First-principles data

crystal, symmetry, case, method, "Wad on SrTiO₃(001) (MLIP energies and relaxed geometry, no DFT relaxation) [J/m²]", "Wad/W_coh with SrTiO₃(001) (MLIP energies and geometry, not DFT-relaxed)"
tetragonal ordered W₀.₂₅Mo₀.₇₅Si₂, "P4/mmm, No. 123", partner: SrTiO3(001), "a learned potential, on a structure that it relaxed and DFT didn't", 1.28, 0.24